Calculated properties

crystal	case	functional	remark	result
amorphous In-Ga-Zn oxide (In:Ga:Zn = 5:1:6)	Ga atom (neighbours O at 1.80, 1.82 and 1.86 Å; nearest metal Zn at 2.91 Å; 1.6 Å from the defect) with the most spin in its sphere at an O vacancy (charge +1; the missing O was bonded to 1 In, 1 Ga and 2 Zn; nearest metals Ga at 1.6 Å, In at 2.1 Å, Zn at 2.2 Å, Zn at 2.9 Å and Zn at 2.9 Å)	r²SCAN	a learned potential made the glass; it may ionize in a larger cell; this form is never the stable one in HSE06	site-projected s spin magnetisation (PAW sphere) 0.039 electrons; atomic p spin population (PAW sphere) 0.068 electrons; on-site d spin population (PAW sphere) 0.014 electrons
amorphous Ga2O3	Ga atom (neighbours O at 1.86, 1.87, 1.88 and 1.92 Å; nearest metal Ga at 2.87 Å; 2.36 Å from the defect) at an O vacancy holding two H (charge +1; as one H on metal and a hydroxyl; the missing O was bonded to 3 Ga; nearest metals Ga at 2.0 Å, Ga at 2.2 Å, Ga at 2.6 Å, Ga at 2.7 Å and Ga at 2.9 Å)	LAK on r2SCAN geometries	a learned potential made the glass; this form is never the stable one in HSE06	site-projected s spin magnetisation (PAW sphere) 0.009 electrons; atomic p spin population (PAW sphere) 0.007 electrons; on-site d spin population (PAW sphere) 0.007 electrons
amorphous In-Ga-Zn oxide (In:Ga:Zn = 1:3:6)	O atom (neighbours Zn at 1.89 Å (which has 4 O), Ga at 1.93 Å (3 O), Zn at 2.10 Å (4 O), Zn at 2.11 Å (5 O); 3.66 Å from the defect) at an O vacancy holding one H (charge 0; as H on metal; the missing O was bonded to 2 Ga and 1 Zn; nearest metals Ga at 1.8 Å, Zn at 2.0 Å, Ga at 2.4 Å, Zn at 2.5 Å and Zn at 3.1 Å)	r²SCAN	a learned potential made the glass; it may ionize in a larger cell; this form is never the stable one in HSE06	site-projected s spin magnetisation (PAW sphere) 0.006 electrons; atomic p spin population (PAW sphere) 0.061 electrons
non-crystalline In–Ga–Zn oxide with [In]:[Ga]:[Zn] = 1:2:1	O atom (neighbours Ga at 1.84 Å (which has 4 O), Ga at 1.89 Å (3 O), Zn at 2.02 Å (4 O); 2.66 Å from the defect) at an O vacancy (charge +1; the missing O was bonded to 1 In and 2 Ga; nearest metals Ga at 1.6 Å, Ga at 2.8 Å, In at 2.8 Å, In at 2.9 Å and Zn at 3.2 Å)	LAK on r2SCAN geometries	a learned potential made the glass; this form is never the stable one in HSE06	site-projected s spin magnetisation (PAW sphere) 0.008 electrons; atomic p spin population (PAW sphere) 0.063 electrons
amorphous Ga-Zn-O with Ga:Zn = 5:1	Ga atom (neighbours O at 1.84, 1.86, 1.87 and 1.89 Å; nearest metal Ga at 3.00 Å; 4.53 Å from the defect) at an O vacancy holding one H (charge 0; as H on metal; the missing O was bonded to 3 Ga; nearest metals Ga at 1.7 Å, Ga at 2.2 Å, Ga at 2.4 Å, Ga at 3.1 Å and Zn at 3.5 Å)	HSE06 on r2SCAN geometries	a learned potential made the glass; this form is never the stable one in HSE06	site-projected s spin magnetisation (PAW sphere) 0.004 electrons; atomic p spin population (PAW sphere) 0.004 electrons; on-site d spin population (PAW sphere) 0.001 electrons
low-density a-InGaZnO4 (ρ = 4.75 g/cm³)	Ga atom (neighbours O at 1.82, 1.84, 1.86 and 1.86 Å; nearest metal In at 2.95 Å; 3.3 Å from the defect) at an O vacancy holding one H (charge 0; as H on metal; the missing O was bonded to 2 In and 1 Ga; nearest metals Ga at 1.6 Å, In at 2.3 Å, In at 3.2 Å, Ga at 3.3 Å and In at 3.6 Å)	HSE06 on r2SCAN geometries	a learned potential made the glass; this form is never the stable one in HSE06	site-projected s spin magnetisation (PAW sphere) 0.004 electrons; atomic p spin population (PAW sphere) 0.007 electrons; on-site d spin population (PAW sphere) 0.002 electrons
amorphous In-Ga-Zn oxide (In:Ga:Zn = 3:2:1)	O atom (neighbours Ga at 1.85 Å (which has 3 O), In at 2.10 Å (5 O), In at 2.14 Å (5 O); 2.1 Å from the defect) at an O vacancy (charge +1; the missing O was bonded to 3 In and 1 Ga; nearest metals Ga at 1.5 Å, In at 1.9 Å, In at 2.3 Å, In at 2.9 Å and Ga at 3.7 Å)	r²SCAN	a learned potential made the glass; this form is never the stable one in HSE06	site-projected s spin magnetisation (PAW sphere) 0.006 electrons; atomic p spin population (PAW sphere) 0.052 electrons
a-In2O3	In atom (neighbours O at 2.07, 2.14, 2.24, 2.24, 2.26 and 2.33 Å; nearest metal In at 3.20 Å; 5.22 Å from the defect) at an O vacancy (charge +1; the missing O was bonded to 3 In; nearest metals In at 2.0 Å, In at 2.1 Å, In at 2.5 Å, In at 3.4 Å and In at 3.7 Å)	HSE06 on r2SCAN geometries	a learned potential made the glass; this form is never the stable one in HSE06	site-projected s spin magnetisation (PAW sphere) 0.002 electrons; atomic p spin population (PAW sphere) 0.001 electrons; on-site d spin population (PAW sphere) 0.001 electrons
non-crystalline In–Ga–Zn oxide with [In]:[Ga]:[Zn] = 1:4:1	Ga atom (neighbours O at 1.86, 1.91, 1.92 and 2.13 Å; H at 1.83 Å; nearest metal Ga at 3.00 Å; 1.83 Å from the defect) with the most spin in its sphere at an O vacancy holding two H (charge +1; as H2; the missing O was bonded to 1 In and 2 Ga; nearest metals Ga at 2.1 Å, In at 2.5 Å, Ga at 2.6 Å, Ga at 2.9 Å and Ga at 3.4 Å)	HSE06 on r2SCAN geometries	a learned potential made the glass; this form is never the stable one in HSE06	site-projected s spin magnetisation (PAW sphere) 0.076 electrons; atomic p spin population (PAW sphere) 0.094 electrons; on-site d spin population (PAW sphere) 0.015 electrons
non-crystalline In–Ga–Zn oxide with [In]:[Ga]:[Zn] = 1:1:4	Zn atom (neighbours O at 1.94, 1.95 and 1.95 Å; nearest metal Zn at 2.74 Å; 2.08 Å from the defect) at an O vacancy (charge +1; the missing O was bonded to 4 Zn; nearest metals Zn at 2.0 Å, Zn at 2.1 Å, Zn at 2.2 Å, Zn at 3.2 Å and Zn at 3.3 Å)	r²SCAN	a learned potential made the glass; this form is never the stable one in HSE06	site-projected s spin magnetisation (PAW sphere) 0.037 electrons; atomic p spin population (PAW sphere) 0.045 electrons; on-site d spin population (PAW sphere) 0.009 electrons
non-crystalline In–Ga–Zn oxide with [In]:[Ga]:[Zn] = 2:1:3	In atom (neighbours O at 2.15, 2.17, 2.20 and 2.23 Å; nearest metal Zn at 3.13 Å; 2.0 Å from the defect) with the most spin in its sphere at an O vacancy holding one H (charge 0; as H on metal; the missing O was bonded to 2 In and 2 Zn; nearest metals Zn at 1.9 Å, In at 2.0 Å, Zn at 2.0 Å, In at 2.5 Å and In at 3.5 Å)	HSE06 on r2SCAN geometries	a learned potential made the glass; it may ionize in a larger cell; this form is never the stable one in HSE06	site-projected s spin magnetisation (PAW sphere) 0.190 electrons; atomic p spin population (PAW sphere) 0.062 electrons; on-site d spin population (PAW sphere) 0.006 electrons
non-crystalline In–Ga–Zn oxide with [In]:[Ga]:[Zn] = 10:1:1	Ga atom (neighbours O at 1.80, 1.83 and 1.84 Å; nearest metal Ga at 3.06 Å; 1.93 Å from the defect) with the most spin in its sphere at an O vacancy (charge +1; the missing O was bonded to 2 Ga and 1 Zn; nearest metals Ga at 1.8 Å, Ga at 1.9 Å, Zn at 2.1 Å, Ga at 3.2 Å and In at 3.5 Å)	HSE06 on r2SCAN geometries	a learned potential made the glass; it may ionize in a larger cell; this form is never the stable one in HSE06	site-projected s spin magnetisation (PAW sphere) 0.038 electrons; atomic p spin population (PAW sphere) 0.058 electrons; on-site d spin population (PAW sphere) 0.014 electrons
non-crystalline In–Ga–Zn oxide with [In]:[Ga]:[Zn] = 4:2:3	Ga atom (neighbours O at 1.81, 1.87 and 1.91 Å; nearest metal Zn at 2.95 Å; 1.91 Å from the defect) with the most spin in its sphere at an O vacancy (charge +1; the missing O was bonded to 1 In, 1 Ga and 1 Zn; nearest metals Ga at 1.9 Å, Zn at 2.4 Å, In at 2.5 Å, Zn at 2.9 Å and In at 3.5 Å)	r²SCAN	a learned potential made the glass; it may ionize in a larger cell; this form is never the stable one in HSE06	site-projected s spin magnetisation (PAW sphere) 0.126 electrons; atomic p spin population (PAW sphere) 0.109 electrons; on-site d spin population (PAW sphere) 0.003 electrons
amorphous Ga-Zn oxide (Ga:Zn = 2:1)	O atom (neighbours Ga at 1.80 Å (which has 3 O), Ga at 1.87 Å (4 O), Ga at 2.05 Å (5 O); 5.49 Å from the defect) at an O vacancy holding one H (charge 0; as H on metal; the missing O was bonded to 2 Ga and 1 Zn; nearest metals Zn at 1.6 Å, Ga at 1.9 Å, Ga at 2.2 Å, Zn at 3.3 Å and Zn at 3.6 Å)	LAK on r2SCAN geometries	a learned potential made the glass; this form is never the stable one in HSE06	site-projected s spin magnetisation (PAW sphere) 0.005 electrons; atomic p spin population (PAW sphere) 0.064 electrons
amorphous Ga-Zn-O with Ga:Zn = 1:5	O atom (neighbours Zn at 1.92 Å (which has 3 O), Zn at 1.94 Å (4 O), Zn at 2.00 Å (4 O), Zn at 2.15 Å (5 O); 3.61 Å from the defect) at an O vacancy (charge +1; the missing O was bonded to 5 Zn; nearest metals Zn at 2.2 Å, Zn at 2.2 Å, Zn at 2.3 Å, Zn at 2.4 Å and Zn at 2.7 Å)	LAK on r2SCAN geometries	a learned potential made the glass; it may ionize in a larger cell; this form is never the stable one in HSE06	site-projected s spin magnetisation (PAW sphere) 0.004 electrons; atomic p spin population (PAW sphere) 0.048 electrons
non-crystalline In–Ga–Zn oxide with [In]:[Ga]:[Zn] = 2:1:2	In atom (neighbours O at 2.04, 2.04, 2.13, 2.15 and 2.59 Å; nearest metal In at 3.12 Å; 3.61 Å from the defect) at an O vacancy holding one H (charge 0; as H on metal; the missing O was bonded to 2 In and 1 Zn; nearest metals Zn at 1.8 Å, In at 2.1 Å, In at 2.4 Å, Zn at 2.9 Å and Ga at 3.6 Å)	r²SCAN	a learned potential made the glass; this form is never the stable one in HSE06	site-projected s spin magnetisation (PAW sphere) -0.001 electrons; atomic p spin population (PAW sphere) 0.000 electrons; on-site d spin population (PAW sphere) 0.000 electrons
amorphous Ga-Zn-O with Ga:Zn = 1:1	Ga atom (neighbours O at 1.85, 1.87 and 1.90 Å; nearest metal Zn at 2.98 Å; 1.88 Å from the defect) with the most spin in its sphere at an O vacancy (charge +1; the missing O was bonded to 3 Ga; nearest metals Ga at 1.9 Å, Ga at 2.3 Å, Zn at 2.8 Å, Ga at 3.0 Å and Zn at 3.4 Å)	HSE06 on r2SCAN geometries	a learned potential made the glass; this form is never the stable one in HSE06	site-projected s spin magnetisation (PAW sphere) 0.150 electrons; atomic p spin population (PAW sphere) 0.119 electrons; on-site d spin population (PAW sphere) 0.006 electrons
amorphous In-Zn oxide (In:Zn = 1:1)	O atom (neighbours Zn at 1.98 Å (which has 4 O), In at 2.18 Å (6 O), In at 2.19 Å (5 O), Zn at 2.29 Å (4 O); 2.3 Å from the defect) at interstitial H (charge 0; as H on metal; nearest metals Zn at 1.7 Å, Zn at 1.8 Å, In at 3.0 Å, In at 3.1 Å and Zn at 3.2 Å)	r²SCAN	a learned potential made the glass; the structure isn't a minimum in HSE06; this form is never the stable one in HSE06	site-projected s spin magnetisation (PAW sphere) 0.004 electrons; atomic p spin population (PAW sphere) 0.120 electrons
amorphous Ga-Zn-O with Ga:Zn = 1:2	Ga atom (neighbours O at 1.79, 1.83 and 1.85 Å; nearest metal Ga at 2.88 Å; 1.65 Å from the defect) at an O vacancy (charge +1; the missing O was bonded to 3 Ga; nearest metals Ga at 1.6 Å, Ga at 1.9 Å, Ga at 2.4 Å, Zn at 3.5 Å and Zn at 3.7 Å)	HSE06 on r2SCAN geometries	a learned potential made the glass; this form is never the stable one in HSE06	site-projected s spin magnetisation (PAW sphere) 0.049 electrons; atomic p spin population (PAW sphere) 0.080 electrons; on-site d spin population (PAW sphere) 0.015 electrons
non-crystalline In–Ga–Zn oxide with [In]:[Ga]:[Zn] = 5:1:3	O atom (neighbours Zn at 1.89 Å (which has 4 O), In at 2.05 Å (5 O), In at 2.13 Å (5 O); 2.7 Å from the defect) at an O vacancy (charge +1; the missing O was bonded to 3 In and 1 Zn; nearest metals Zn at 1.8 Å, In at 2.2 Å, In at 2.3 Å, In at 2.5 Å and In at 3.6 Å)	r²SCAN	a learned potential made the glass; it may ionize in a larger cell; this form is never the stable one in HSE06	site-projected s spin magnetisation (PAW sphere) 0.004 electrons; atomic p spin population (PAW sphere) 0.025 electrons
amorphous In-Ga-O with In:Ga = 1:5	O atom (neighbours Ga at 1.84 Å (which has 4 O), Ga at 1.86 Å (4 O), In at 2.39 Å (4 O); 4.26 Å from the defect) at an O vacancy holding one H (charge 0; as H on metal; the missing O was bonded to 3 Ga; nearest metals Ga at 1.8 Å, Ga at 1.8 Å, Ga at 2.4 Å, Ga at 3.4 Å and Ga at 3.5 Å)	HSE06 on r2SCAN geometries	a learned potential made the glass; this form is never the stable one in HSE06	site-projected s spin magnetisation (PAW sphere) 0.011 electrons; atomic p spin population (PAW sphere) 0.049 electrons
amorphous In-Zn oxide (In:Zn = 1:2)	In atom (neighbours O at 2.13, 2.13, 2.17, 2.20, 2.25 and 2.35 Å; nearest metal Zn at 3.11 Å; 5.24 Å from the defect) at an O vacancy holding one H (charge 0; as H on metal; the missing O was bonded to 3 Zn; nearest metals Zn at 1.6 Å, Zn at 1.7 Å, Zn at 2.8 Å, Zn at 3.1 Å and In at 3.2 Å)	HSE06 on r2SCAN geometries	a learned potential made the glass; this form is never the stable one in HSE06	site-projected s spin magnetisation (PAW sphere) 0.001 electrons; atomic p spin population (PAW sphere) 0.000 electrons; on-site d spin population (PAW sphere) 0.000 electrons
non-crystalline In–Ga–Zn oxide with [In]:[Ga]:[Zn] = 1:1:2	O atom (neighbours Ga at 1.82 Å (which has 4 O), Ga at 1.85 Å (3 O), Zn at 1.97 Å (4 O); 3.39 Å from the defect) at an O vacancy (charge +1; the missing O was bonded to 2 Ga and 1 Zn; nearest metals Ga at 1.9 Å, Zn at 2.6 Å, Ga at 2.9 Å, Zn at 3.1 Å and Zn at 3.2 Å)	LAK on r2SCAN geometries	a learned potential made the glass; this form is never the stable one in HSE06	site-projected s spin magnetisation (PAW sphere) 0.008 electrons; atomic p spin population (PAW sphere) 0.060 electrons
amorphous In-Zn oxide (In:Zn = 2:1)	H atom (neighbours Zn at 1.73 Å (which has 3 O), In at 1.91 Å (5 O); nearest O at 2.60 and 2.62 Å; H at 2.18 Å) with the most spin in its sphere at an O vacancy holding two H (charge +1; as two H on metals; the missing O was bonded to 2 In and 2 Zn; nearest metals Zn at 2.1 Å, In at 2.3 Å, In at 2.5 Å, In at 3.0 Å and Zn at 3.3 Å)	HSE06 on r2SCAN geometries	a learned potential made the glass; the structure isn't a minimum in HSE06; this form is never the stable one in HSE06	site-projected s spin magnetisation (PAW sphere) 0.084 electrons